Formula; Space group; Case; Method; Result
ordered Mg0.5Hg0.5Se; #8; -; DFT-PBEsol; atomic volume 27.5 Å^3/atom
TiCoPdGa; #216; Fe incorporated on the Co sublattice (Fe(Co)), 1 in 8; DFT-r2SCAN; "average DOS within approximately ±0.4 eV of the Fermi level 0.385 states/eV per atom; spin polarisation in the vicinity of the Fermi level 36.80 %; total magnetic moment per cell 14.16 μB; largest local spin magnetic moment μ_spin 1.893 μB"
Ca2AgBiSe4; #10; neutral Ca-site vacancy (V(Ca)) (site 2 of 2), 32-atom cell, from the pure elements; DFT-r2SCAN; E_form 5.56 eV
LaCu4P3; #123; -; DFT-r2SCAN; average DOS within approximately ±0.4 eV of the Fermi level 0.345 states/eV per atom